Simulation summary

With MS0, we obtain for Sc₂GaTe [#63] a density of states within about 0.2 eV of the Fermi level of 0.660 states/eV per atom.
Calculations on Ta₃W₃Mo [#160] with PBEsol yield a density of states within about 0.2 eV of the Fermi level of 0.584 states/eV per atom, a shear modulus (Hill average) of 94.77 GPa, a Young's modulus (Hill average) of 254.2 GPa, an elastic constant C11 of 392.4 GPa, an elastic constant C12 of 198.1 GPa and an elastic constant C13 of 212.3 GPa.
With r²SCAN+SOC, we obtain for a two-dimensional structure of TaMoS₄ [#7] (2 layers) a density of states within about 0.2 eV of the Fermi level of 0.452 states/eV per atom.
With LDA, we obtain for the (100) facet of CoNbGe₂ [#129] (12.9 Å film) a density of states within about 0.2 eV of the Fermi level of 0.637 states/eV per atom.
With GAM, we obtain for the (100) facet of Y₃Ge₂ [#127] (7.5 Å film) a density of states within about 0.2 eV of the Fermi level of 1.343 states/eV per atom.
With mBEEF, we obtain for a film with its surfaces parallel to the (101̄0) planes of TiTaAl (about 8 Å thick, with Ga for the outermost Al) a density of states within about 0.2 eV of the Fermi level of 0.872 states/eV per atom.
Calculations on a film with its surfaces parallel to the (0001) planes of Ru₂Co₅ (about 14 Å thick ({111} on the underlying cubic axes), with Ir for the outermost Ru) with MS1 yield a density of states within about 0.2 eV of the Fermi level of 0.867 states/eV per atom, a spin polarisation near the Fermi level of -32.36 % and a largest spin moment on one atom of 2.021 μB.
Calculations on the (101̄0) facet of Ti₃Co₂Cu [#164] (3.6 Å film) with r2SCAN (remark: doubtful) yield a density of states within about 0.2 eV of the Fermi level of 0.836 states/eV per atom, a spin polarisation near the Fermi level of 20.24 % and a largest spin moment on one atom of 0.820 μB.
Calculations on the (101) facet of SrCa₅Zn₄ [#123] (10.8 Å film) with HSE06 (remark: doubtful) yield a density of states within about 0.2 eV of the Fermi level of 0.694 states/eV per atom.
Calculations on the (010) facet of Hf₃Se [#63] (10.2 Å film) with HSE06 yield a density of states within about 0.2 eV of the Fermi level of 0.684 states/eV per atom.
Calculations on the (101) facet of Zr₄NiBi₂ [#140] (4.6 Å film) with r2SCAN yield a density of states within about 0.2 eV of the Fermi level of 0.833 states/eV per atom.
Calculations on the (100) facet of Pd₂Zn₃Al₂ [#12] (8.7 Å film) with LDA yield a density of states within about 0.2 eV of the Fermi level of 0.381 states/eV per atom.